Calculated properties

W₆VO₁₂ in R3̄ by DFT (r2SCAN) -> magnetic moment 0.00 μB per atom
HfO2 in Pnma by DFT (r2SCAN) -> magnetic moment 0.00 μB per atom
iron(III) oxide-hydroxide (FeO(OH)) in R3m by r²SCAN+rVV10 -> magnetic moment 0.00 μB per atom
ReP in P6̄m2 by DFT (r2SCAN) -> magnetic moment 0.00 μB per atom
OsRuRe in P2₁/m by DFT (r2SCAN) -> magnetic moment 0.00 μB per atom
Be₃H₂F₄ in C2 by r²SCAN+rVV10 -> magnetic moment 0.00 μB per atom
Sn₃PbO₈ in Immm by r²SCAN+rVV10 -> magnetic moment 0.00 μB per atom
Mg₆SiO₈ in Fm3̄m by hybrid DFT (HSE06) -> magnetic moment 0.00 μB per atom
Ta₂KRbO₆ in R3m by DFT (r2SCAN) -> magnetic moment 0.00 μB per atom
TlNbO3 in R3m by r²SCAN+rVV10 -> magnetic moment 0.00 μB per atom
CuTe₅ in Cmcm by rev-vdW-DF2 -> magnetic moment 0.00 μB per atom
LaMoO3 in Cmcm by r²SCAN+U -> magnetic moment 0.00 μB per atom
IrRh₂ in Immm by DFT (r2SCAN) -> magnetic moment 0.00 μB per atom
Au₂AgGe₂Si₃P₆ in I4̄2m by DFT (r2SCAN) -> magnetic moment 0.00 μB per atom
Y₃Se₂S in Immm by DFT (r2SCAN) -> magnetic moment 0.00 μB per atom
WTiLaCaO₆ in Pc by r²SCAN+U -> magnetic moment 0.00 μB per atom